First-principles data

Calculations on Y2Sn2O5S2 (space group No. 139) with r²SCAN+rVV10, without spin-orbit coupling, over all directions yield an electron effective mass m* of 0.34 m_0.